Crystal & Symmetry & System & Method & Remark & E$_{form}$ [eV] \\
\hline
monoclinic Hf$_{2}$TiGeO$_{8}$ & P2/m, no. 10 & point defect Ti$_{\mathrm{Hf}}^{0}$, 24 atoms per supercell, pure elements as reference & LDA & doubtful: it includes the strain energy of another functional's geometry & 1.41 \\
monoclinic tungsten molybdenum nitride (W$_{2}$MoN$_{3}$) & C2, no. 5 & point defect Va$_{\mathrm{N}}^{0}$, 36 atoms per supercell, pure elements as reference & BEEF-vdW & doubtful: it includes the strain energy of another functional's geometry & -0.28 \\
cubic NbCr intermetallic & Pm$\bar{3}$m, no. 221 & point defect Cr$_{\mathrm{Nb}}^{0}$, Cr-rich case, periodic cell with 32 atoms & r²SCAN & - & 1.06 \\
β-KP$_{2}$BiSe$_{6}$ & - & point defect Se$_{\mathrm{Bi}}^{0}$, 40 atoms per supercell, pure elements as reference & r2SCAN+rVV10 & - & 2.50 \\
Ge5Si5C2 & P1 & neutral Ge vacancy (site 2 of 5), 48-atom cell, from the pure elements & HSE06 & doubtful: it includes the strain energy of another functional's geometry & 1.46 \\
monoclinic Ag$_{8}$Al$_{3}$ intermetallic & C2/m, no. 12 & point defect Va$_{\mathrm{Ag}}^{0}$ (site 2 of 4), Al-rich case, periodic cell with 33 atoms & r2SCAN+SOC & doubtful: it includes the strain energy of another functional's geometry & 0.69 \\
triclinic LaAg$_{9}$Zn$_{3}$ intermetallic & P$\bar{1}$, no. 2 & point defect Va$_{\mathrm{Zn}}^{0}$ (next to 10 Ag), 26 atoms per supercell, pure elements as reference & r²SCAN & - & 0.92 \\
trigonal RuNiCu intermetallic & P3m1, no. 156 & point defect Va$_{\mathrm{Ni}}^{0}$, 27 atoms per supercell, pure elements as reference & PBEsol & - & 1.92 \\